Calculated properties

Formula	Space group	Method	Result
Ni6Ge2Si	P-62m	PBE	mass per unit volume 8.14 g cm⁻³; energy above the convex hull of competing phases -12 meV/atom; energy of cohesion 4.90 eV/atom; DOS(E_F) 0.29 per eV per atom
KMgBe3F9	P-6c2, No. 188	r²SCAN0	total magnetic moment per atom 0.00 μB/atom
La2NCl3	Ibam, No. 72	HSE06	calculated minimum direct band gap 4.47 eV
MnTcO3	R-3, No. 148	r²SCANh	volume 11.2 Å³ per atom